InGaZnO<sub>4</sub> in a low-density amorphous state at 4.75 g/cm³, O atom (bonded to 2 In, 1 Ga and 1 Zn; 3.16 Å from the defect) at an O vacancy holding one H (charge -1; as H on metal; the missing O was bonded to 2 In and 1 Zn; nearest metals Zn at 1.8 Å, In at 2.3 Å, In at 2.3 Å, Ga at 3.2 Å and Ga at 3.7 Å); HSE06 on r2SCAN geometries (remark: such values missed their lab check; a learned potential made the glass; metals trap two of the electrons, and in HSE06 such forms are almost never as stable as charge +1); ¹⁷O quadrupolar coupling constant C_Q -2.07 MHz